Computed values

* layered hexagonal (held flat) Al0.75Sc0.25N with As on 8.33% of the anion sites, stress-free, one quasi-random Al36Sc12N44As4 cell: r2SCAN+rVV10 effective coordination number of Al 3.8, average length of bonds to Al 1.946 Å, effective coordination number of Sc 4.3, average length of bonds to Sc 2.135 Å, effective coordination number of N 4.0, average length of bonds to N 1.977 Å
* zinc blende AlN with Zn on 4.17% of the cation sites and Sn on 4.17% of the cation sites, stress-free, one quasi-random Al44Zn2Sn2N48 cell: r2SCAN+rVV10 effective coordination number of Al 4.0, average length of bonds to Al 1.892 Å, effective coordination number of Sn 4.0, average length of bonds to Sn 2.042 Å, effective coordination number of Zn 4.0, average length of bonds to Zn 2.018 Å